DFT results

* orthorhombic Nb₂MoAl (space group Ama2): r2SCAN near-Fermi-level density of states (DOS, window half-width ≈ 0.2 eV) 1.196 states/eV per atom
* orthorhombic CuAl₂ (space group Immm): r2SCAN near-Fermi-level density of states (DOS, window half-width ≈ 0.2 eV) 0.326 states/eV per atom, mean Fermi speed 11.13 10⁵ m/s
* hexagonal ordered LaZnGe₀.₅Sn₀.₅ (space group P-6m2): WC near-Fermi-level density of states (DOS, window half-width ≈ 0.2 eV) 0.789 states/eV per atom
* tetragonal PrNiSi (space group P4/nmm): HSE06 near-Fermi-level density of states (DOS, window half-width ≈ 0.2 eV) 0.547 states/eV per atom, electron spin polarization in an energy window around E_F 22.48 %, maximum local spin moment 2.055 μ_B
* cubic TiIr₂Al (space group Fm-3m): HSE06 near-Fermi-level density of states (DOS, window half-width ≈ 0.2 eV) 0.795 states/eV per atom
* TiRh3In2 (space group P4/mmm): PBEsol near-Fermi-level density of states (DOS, window half-width ≈ 0.2 eV) 0.498 states/eV per atom, shear modulus (VRH average) 62.65 GPa, Young's modulus E in the Hill approximation 168.5 GPa, elastic tensor component C11 264.2 GPa, elastic tensor component C12 126.0 GPa, elastic tensor component C13 160.6 GPa
* ZrRh2Au (space group P4/mmm), on the lattice of ZrRh2Cu: r2SCAN near-Fermi-level density of states (DOS, window half-width ≈ 0.2 eV) 0.705 states/eV per atom, mean Fermi speed 3.649 10⁵ m/s
* cubic Co₃Si (space group Pm-3m), under biaxial strain of -0.75% in the (111) plane: HISS near-Fermi-level density of states (DOS, window half-width ≈ 0.2 eV) 0.147 states/eV per atom, electron spin polarization in an energy window around E_F 73.35 %, maximum local spin moment 1.718 μ_B, E_strain 1.594 meV/atom, average of the two in-plane principal stresses (tension taken as positive) -3.030 GPa
* Pt2B (space group Pnnm): r2SCAN near-Fermi-level density of states (DOS, window half-width ≈ 0.2 eV) 0.206 states/eV per atom, Drude plasma energy ħω_p averaged over directions 5.803 eV, orientation-averaged ρλ product 13.28 10⁻¹⁶ Ω m²
* trigonal GaSnSb (space group P-3m1): optB86b-vdW near-Fermi-level density of states (DOS, window half-width ≈ 0.2 eV) 0.058 states/eV per atom
* trigonal Hf₂ZrSe₄Te₂ (space group P3m1), under an applied pressure of 1 GPa: HSE06 near-Fermi-level density of states (DOS, window half-width ≈ 0.2 eV) 0.095 states/eV per atom
* cubic CoSnSb (space group F-43m): BLYP near-Fermi-level density of states (DOS, window half-width ≈ 0.2 eV) 0.690 states/eV per atom, mean Fermi speed 4.241 10⁵ m/s
* monoclinic In₈SnPb (space group C2/m), under biaxial strain of -0.8% in the (010) plane: vdW-DF near-Fermi-level density of states (DOS, window half-width ≈ 0.2 eV) 0.432 states/eV per atom
* Zr2AgAl (space group P4/mmm), +1.5% uniaxial strain along [110]: LDA (remark: doubtful: the average over energy may be far from the value at the Fermi level itself, and can even change the other way) near-Fermi-level density of states (DOS, window half-width ≈ 0.2 eV) 0.752 states/eV per atom
* orthorhombic Y₂Cu₂Zn (space group Immm), fixed Y₂Pt₂Zn cell: HSE06 near-Fermi-level density of states (DOS, window half-width ≈ 0.2 eV) 0.569 states/eV per atom
* trigonal La₃O₂S (space group P-3m1), fixed La₃N₂S cell: HSE12s near-Fermi-level density of states (DOS, window half-width ≈ 0.2 eV) 0.363 states/eV per atom